DFT results

HSE06 ΔSCF on r²SCAN geometries predicts that a substitutional carbon dopant in diamond-cubic Ge (at the measured lattice, charge 0, atom: Ge with 1 C at 2.10 Å and 3 Ge at 2.50 Å, 2.1 Å from the defect) (remark: such values missed their lab check; one k-point can split like atoms by about 0.3 eV) has a Ge 2p core-level shift relative to the perfect crystal of 0.36 eV.